Calculations on a Ga atom (bonded to 4 O at 1.80 to 1.89 Å) (the higher in coupling of 2 such) in a-InGaZnO$_4$ (low density, 5.24 g/cc) (defect-free, quenched sample 2) with LAK on r2SCAN geometries (remark: such values missed their lab check; a learned potential made the glass) yield a NQCC C_Q for Ga-71 of 28.1 MHz.
Calculations on a Ga atom (bonded to 5 O at 1.89 to 1.95 Å) in a-Ga$_2$O$_3$ (defect-free, quenched sample 1) with HSE06 on r2SCAN geometries (remark: such values missed their lab check; a learned potential made the glass) yield a NQCC C_Q for Ga-71 of 12.6 MHz.